Simulation summary

| Compound | Space group | Method | Remark | Net moment [μB/atom] |
|---|---|---|---|---|
| orthorhombic Pt<sub>4</sub>Sn | Cmmm | GGA-PBE | - | 0.0 |
| orthorhombic Li<sub>5</sub>GaO<sub>4</sub> | Pmmn | r²SCAN | - | 0.0 |
| orthorhombic La<sub>2</sub>Th<sub>2</sub>GeS<sub>5</sub> | Pmn2<sub>1</sub> | GGA-PBE | - | 0.0 |
| MgV4O5 | C2/m | r2SCAN+U | - | 0.0 |
| monoclinic Ho<sub>5</sub>Ni<sub>3</sub>Be | C2/m | r²SCAN | 4f moments left out | 0.0 |
| monoclinic NaMnF<sub>4</sub> | C2/c | r2SCAN+U+rVV10 | - | 0.0 |
| Cs2MnCl4 | I4/mmm | r2SCAN+U | - | 0.0 |
| rhombohedral Ag<sub>3</sub>NiCl<sub>8</sub> | R-3 | r2SCAN+U | - | 0.0 |
| tetragonal YRh<sub>2</sub>Al<sub>2</sub> | P4/nmm | r²SCAN | - | 0.0 |
| orthorhombic AlOBr | Pmmn | r²SCAN | - | 0.0 |
| NiPtAs | P-62m | r²SCAN | - | 0.0 |
| orthorhombic Rb<sub>2</sub>PtP<sub>2</sub> | Cmcm | GGA-PBE | - | 0.0 |